Computed values

Tl₄Au₆S₅ (P31m) was studied in r2SCAN+rVV10, where its electric field gradient Vzz at Au equals -51.0 ×10²¹ V/m², its asymmetry parameter η of the Au EFG tensor equals 0.16, its Au quadrupolar coupling constant CQ (absolute value) equals 674 MHz and its maximum gold nuclear quadrupole resonance (NQR) frequency equals 339 MHz.

Within r2SCAN+rVV10, Ac₂Rh (R3̄m) is found to have an electric field gradient Vzz at Ac of 11.9 ×10²¹ V/m², an asymmetry parameter η of the Ac EFG tensor of 0.00, an electric field gradient Vzz at Rh of -1.46 ×10²¹ V/m² and an asymmetry parameter η of the Rh EFG tensor of 0.00.

Y₄ScMg₃ (P4/mmm) was studied in r²SCAN, where its electric field gradient Vzz at Sc equals 1.56 ×10²¹ V/m², its asymmetry parameter η of the Sc EFG tensor equals 0.00, its Sc quadrupolar coupling constant CQ (absolute value) equals 8.27 MHz and its maximum scandium nuclear quadrupole resonance (NQR) frequency equals 1.77 MHz.

Within r2SCAN+rVV10, La₆Co₂Ir (P3̄1m) is found to have an electric field gradient Vzz at La of 3.51 ×10²¹ V/m², an asymmetry parameter η of the La EFG tensor of 0.81, a La quadrupolar coupling constant CQ (absolute value) of 17.5 MHz, a maximum lanthanum nuclear quadrupole resonance (NQR) frequency of 3.48 MHz, an electric field gradient Vzz at Co of 0.01 ×10²¹ V/m² and an electric field gradient Vzz at Ir of -4.63 ×10²¹ V/m².

Within r²SCAN, Mg3NiPt2In3 (P-62m) is found to have an electric field gradient Vzz at Pt of 5.45 ×10²¹ V/m² and an asymmetry parameter η of the Pt EFG tensor of 0.00.

Within r²SCAN, La₆Pb₂C (Fm3̄m) is found to have an electric field gradient Vzz at La of -8.24 ×10²¹ V/m², an asymmetry parameter η of the La EFG tensor of 0.02, a La quadrupolar coupling constant CQ (absolute value) of 41.0 MHz, a maximum lanthanum nuclear quadrupole resonance (NQR) frequency of 8.79 MHz, an electric field gradient Vzz at C of -0.10 ×10²¹ V/m² and an asymmetry parameter η of the C EFG tensor of 0.00.

GdPt₂Si (Pnma) was studied in r²SCAN, where its electric field gradient Vzz at Pt equals -18.1 ×10²¹ V/m² and its asymmetry parameter η of the Pt EFG tensor equals 0.53.

W₂Ni₅Ir₂ (P1̄) was studied in r²SCAN, where its electric field gradient Vzz at Ir equals -6.75 ×10²¹ V/m², its asymmetry parameter η of the Ir EFG tensor equals 0.66, its Ir quadrupolar coupling constant CQ (absolute value) equals 133 MHz and its maximum iridium nuclear quadrupole resonance (NQR) frequency equals 71.3 MHz.

Within r²SCAN, Y₂AuO₄ (I4/mmm) is found to have an electric field gradient Vzz at Au of 41.8 ×10²¹ V/m², an asymmetry parameter η of the Au EFG tensor of 0.00, an Au quadrupolar coupling constant CQ (absolute value) of 552 MHz and a maximum gold nuclear quadrupole resonance (NQR) frequency of 276 MHz.

Within r²SCAN, MnPd₄Au (C2/m) is found to have an electric field gradient Vzz at Au of 8.29 ×10²¹ V/m² and an asymmetry parameter η of the Au EFG tensor of 0.42.

Within r²SCAN, La₈IrPt₂ (C2/m) is found to have an electric field gradient Vzz at Ir of -16.8 ×10²¹ V/m², an asymmetry parameter η of the Ir EFG tensor of 0.52, an Ir quadrupolar coupling constant CQ (absolute value) of 331 MHz, a maximum iridium nuclear quadrupole resonance (NQR) frequency of 173 MHz, an electric field gradient Vzz at Pt of 21.4 ×10²¹ V/m² and an asymmetry parameter η of the Pt EFG tensor of 0.32.

Ag5AuTe6 (P-1) was studied in r2SCAN+rVV10, where its electric field gradient Vzz at Au equals 23.7 ×10²¹ V/m², its asymmetry parameter η of the Au EFG tensor equals 0.47, its Au quadrupolar coupling constant CQ (absolute value) equals 313 MHz and its maximum gold nuclear quadrupole resonance (NQR) frequency equals 162 MHz.

Within r2SCAN+rVV10, Ba₂SrIr (Cmcm) is found to have an electric field gradient Vzz at Ba of 4.08 ×10²¹ V/m², an asymmetry parameter η of the Ba EFG tensor of 0.95, a Ba quadrupolar coupling constant CQ (absolute value) of 23.3 MHz, a maximum barium nuclear quadrupole resonance (NQR) frequency of 13.3 MHz, an electric field gradient Vzz at Sr of 5.86 ×10²¹ V/m² and an asymmetry parameter η of the Sr EFG tensor of 0.36.

Within r²SCAN, La₁₂InGe₅ (Immm) is found to have an electric field gradient Vzz at In of -7.40 ×10²¹ V/m², an asymmetry parameter η of the In EFG tensor of 0.85, an In quadrupolar coupling constant CQ (absolute value) of 138 MHz and a maximum indium nuclear quadrupole resonance (NQR) frequency of 21.6 MHz.

Within r2SCAN+rVV10, HgTcO₄Cl (C2/m) is found to have an electric field gradient Vzz at Hg of -42.8 ×10²¹ V/m², an asymmetry parameter η of the Hg EFG tensor of 0.04, a Hg quadrupolar coupling constant CQ (absolute value) of 401 MHz and a maximum mercury nuclear quadrupole resonance (NQR) frequency of 200 MHz.

ScPtAl₂ (Cmcm) was studied in r²SCAN, where its electric field gradient Vzz at Pt equals 12.1 ×10²¹ V/m² and its asymmetry parameter η of the Pt EFG tensor equals 0.08.

CuHgInTe₃ (Cm) was studied in r2SCAN+rVV10, where its electric field gradient Vzz at Hg equals -8.21 ×10²¹ V/m² and its asymmetry parameter η of the Hg EFG tensor equals 0.63.

Ca5Al2Sb (I4/mcm) was studied in r²SCAN, where its electric field gradient Vzz at Al equals 1.80 ×10²¹ V/m², its asymmetry parameter η of the Al EFG tensor equals 0.66, its Al quadrupolar coupling constant CQ (absolute value) equals 6.39 MHz, its maximum aluminum nuclear quadrupole resonance (NQR) frequency equals 1.79 MHz, its electric field gradient Vzz at Sb equals -0.11 ×10²¹ V/m² and its asymmetry parameter η of the Sb EFG tensor equals 0.00.

Within r²SCAN, La₂RhAu₃Al₄ (P4̄m2) is found to have an electric field gradient Vzz at Rh of 0.78 ×10²¹ V/m².

TiRhAu₂ (P4/nmm) was studied in r²SCAN, where its electric field gradient Vzz at Rh equals -0.32 ×10²¹ V/m².

SrMg₂PtGa (I4mm) was studied in r²SCAN, where its electric field gradient Vzz at Pt equals -15.3 ×10²¹ V/m² and its asymmetry parameter η of the Pt EFG tensor equals 0.00.

Within r²SCAN, Ba₄Mg₃Zn₂ (C2/m) is found to have an electric field gradient Vzz at Zn of 1.36 ×10²¹ V/m², an asymmetry parameter η of the Zn EFG tensor of 0.35, a Zn quadrupolar coupling constant CQ (absolute value) of 4.03 MHz and a maximum zinc nuclear quadrupole resonance (NQR) frequency of 1.18 MHz.

Within r2SCAN+rVV10, Y₆Ir₂AuTe₃ (C2/m) is found to have an electric field gradient Vzz at Ir of 7.38 ×10²¹ V/m², an asymmetry parameter η of the Ir EFG tensor of 0.11, an Ir quadrupolar coupling constant CQ (absolute value) of 146 MHz, a maximum iridium nuclear quadrupole resonance (NQR) frequency of 72.9 MHz, an electric field gradient Vzz at Au of 22.3 ×10²¹ V/m² and an asymmetry parameter η of the Au EFG tensor of 0.08.

Within r²SCAN, Sr4AuN (I41/a) is found to have an electric field gradient Vzz at Au of 8.61 ×10²¹ V/m² and an asymmetry parameter η of the Au EFG tensor of 0.00.

Within r²SCAN, Ni₃AuSi₆ (R3̄m) is found to have an electric field gradient Vzz at Au of -27.2 ×10²¹ V/m², an asymmetry parameter η of the Au EFG tensor of 0.00, an Au quadrupolar coupling constant CQ (absolute value) of 360 MHz and a maximum gold nuclear quadrupole resonance (NQR) frequency of 180 MHz.

Within r²SCAN, Rb₂SrOs₂O₇ (I4/mmm) is found to have an electric field gradient Vzz at Os of -21.9 ×10²¹ V/m², an asymmetry parameter η of the Os EFG tensor of 0.00, an Os quadrupolar coupling constant CQ (absolute value) of 456 MHz and a maximum osmium nuclear quadrupole resonance (NQR) frequency of 228 MHz.

YSc₂AuC (P4/mmm) was studied in r²SCAN, where its electric field gradient Vzz at Au equals -29.2 ×10²¹ V/m², its asymmetry parameter η of the Au EFG tensor equals 0.00, its Au quadrupolar coupling constant CQ (absolute value) equals 386 MHz and its maximum gold nuclear quadrupole resonance (NQR) frequency equals 193 MHz.

Within r²SCAN, MgCu2-type NdPt₂ is found to have an electric field gradient Vzz at Pt of -22.8 ×10²¹ V/m² and an asymmetry parameter η of the Pt EFG tensor of 0.00.

Within r²SCAN, Rb₂La₂IrO₇ (R3̄c) is found to have an electric field gradient Vzz at Ir of 5.97 ×10²¹ V/m², an asymmetry parameter η of the Ir EFG tensor of 0.03, an Ir quadrupolar coupling constant CQ (absolute value) of 118 MHz and a maximum iridium nuclear quadrupole resonance (NQR) frequency of 58.9 MHz.

Sr₂Ag₄AuZn₃ (P4̄m2) was studied in r²SCAN, where its electric field gradient Vzz at Au equals 8.45 ×10²¹ V/m² and its asymmetry parameter η of the Au EFG tensor equals 0.00.

Within r2SCAN+rVV10, AuTe₂S (P1̄) is found to have an electric field gradient Vzz at Au of -24.2 ×10²¹ V/m², an asymmetry parameter η of the Au EFG tensor of 0.65, an Au quadrupolar coupling constant CQ (absolute value) of 320 MHz and a maximum gold nuclear quadrupole resonance (NQR) frequency of 171 MHz.

Nb₂Pd₉Au (P4/mmm) was studied in r²SCAN, where its electric field gradient Vzz at Au equals 4.24 ×10²¹ V/m², its asymmetry parameter η of the Au EFG tensor equals 0.00, its Au quadrupolar coupling constant CQ (absolute value) equals 56.1 MHz and its maximum gold nuclear quadrupole resonance (NQR) frequency equals 28.1 MHz.